Calculated properties

We ran DFT-PBEsol on the (100) ordered In0.2Ga0.8As surface [I-4m2, tetragonal] (4.1 Å thick) and found that its ionization potential (IP) is 5.1 eV. We ran HISS on the (100) Sr2MgSb2 surface [Cmc21, orthorhombic] (9.5 Å thick) and found that its ionization potential (IP) is 4.1 eV. We ran PBEsol+D3(BJ) on the (100) surface of Ag2B2SSe3 [C2] (13.5 Å film) and found that its ionization potential (IP) is 5.7 eV. When a sheet of Ge4Se3Te [P21/m] (1 layer) is calculated with mBEEF, the ionization potential (IP) is 4.8 eV.